Q: What does r2SCAN+rVV10 give for a single Pb adatom on Au(100)?
A: The closest Au separation at the energetically most favourable adsorption site is 2.83 Å, the height above the topmost atom of the clean surface at the most stable adsorption site is 1.88 Å, the QTAIM (Bader) charge at the minimum-energy site is 0.66 e and the adatom local spin magnetic moment, magnitude, by Hirshfeld analysis at the energetically most favorable site is 0.00 μ_B.